First-principles data

RhCoRu2Ni2 in Cm by HSEsol -> net magnetic moment 1.0 μB/atom
HfMnIr2 in Fm-3m by r2SCAN+rVV10 -> net magnetic moment 1.2 μB/atom
CaMnSb2(101) in P4/nmm, No. 129, 11.9 Å thin film by r²SCAN (remark: not the ground state) -> net magnetic moment 0.9 μB/atom
Mn2ZnC, slab model of the (11-20) surface, ≈8-Å-thick layer, indices in the ordered crystal's lattice basis by HSE06 -> net magnetic moment 1.5 μB/atom
U3RuRh2Sn3 in P-6, No. 174 by GGA-PBEsol -> net magnetic moment 0.6 μB/atom
Co3PtNi2, slab model of the (001) surface, roughly 10 angstroms thick by GGA-PBEsol -> net magnetic moment 1.2 μB/atom
FeSi, (110) film, about 14 Å thick, with Mn for the outermost Fe by TASK -> net magnetic moment 0.4 μB/atom
Mn2IrO4 in Cmmm by r²SCAN -> net magnetic moment 1.3 μB/atom
FeZn2(001) in Cmcm, No. 63, 4.2 Å thin film by r²SCAN -> net magnetic moment 1.0 μB/atom
MnCoPt2Ni2(001) in P2/m, No. 10, 19.0 Å thin film by r²SCAN -> net magnetic moment 1.3 μB/atom
Mn2Rh3Ge in P-3m1 by HSE06 -> net magnetic moment 1.6 μB/atom
Mn3Co5Ni2 in P4/mmm, No. 123 by r²SCAN (remark: not the ground state) -> net magnetic moment 2.0 μB/atom